DFT results

* SnPb3STe3 (Pmm2, orthorhombic): r2SCAN calculated E_gap 0.3 eV
* ordered AlP0.6As0.4 (Imm2, orthorhombic), at p = 2 GPa: r2SCAN (remark: without LO-TO splitting) highest Γ-point phonon frequency 458 1/cm
* Ba2PbF6 (Immm, orthorhombic), biaxially strained by +0.8% in the (010) plane: MS-B86bl mean atomic volume 20 Å³/atom
* La3YO (Pm-3m, cubic), lattice fixed to that of La3InO: r2SCAN electron-phonon mass enhancement parameter λ 0.627, electronic mean free path at T = 300 K 4.316 nm
* BaAlGaSe4 (Ama2, orthorhombic), uniaxial strain ε = -3% along [001]: PET-OMat-S+D3(BJ) (machine-learned potential) elastic strain energy 5.370 meV per atom, uniaxial stress (tension positive) -1.996 GPa
* Sr3GeO5 (P-43m, cubic), at p = 15 GPa: PET-OMat-S (machine-learned potential) mean atomic volume 15 Å³/atom
* In2Ga3N4Sb (R3m, rhombohedral): r2SCAN D_calc 6.185 g/cm³, average nearest-neighbour interatomic distance 2.068 Å, length of lattice vector a 3.323 Å, c-axis lattice parameter 51.94 Å, average N-site bond length (4 nearest neighbors) 2.058 Å
* LaAuTe2 (C2/m, monoclinic): r2SCAN D_calc 7.019 g/cm³, average nearest-neighbour interatomic distance 2.772 Å, length of lattice vector a 7.915 Å, lattice constant b 5.304 Å, c-axis lattice parameter 6.921 Å, cell angle beta (conventional cell) 105.8 deg